Computed values

At the r2SCAN+rVV10 level, the band of the antisymmetric C-H stretch of CH2 bonded to two C (mixed with the antisymmetric C-H stretch of CH2 bonded to C and Si; antisymmetric C-H stretch of CH3 bonded to C; one mode per cell) at the reacting site after the step O-H* + O-Si(nPr)Cl2* → (O)2Si(nPr)Cl* + HCl (earlier: Si(nPr)Cl3 binds at O-H and loses Cl as HCl) on amorphous SiO$_{2}$ slab bearing 4.1 OH per square nanometer of surface (simulation cell of 1.5 nm²) (remark: one small patch, and a learned potential made the glass; the product may have lower forms) shows a mean internuclear distance r of the bonds taking part in the stretch of 1.095 Å, a Cartesian spring constant between the bonded atoms along the internuclear axis of 29.3 eV/Å² and a share of the assigned vibration in the band of 59 %.